Computed values

GGA-PBEsol run on NaPbSeCl (R3m) finished: stiffness matrix element C13 = 21.19 GPa, stiffness matrix element C33 = 39.08 GPa, stiffness matrix element C44 = 17.20 GPa, VRH Poisson's ratio = 0.288, aggregate compressional wave velocity VP = 3.027 km/s, polycrystalline transverse sound velocity = 1.653 km/s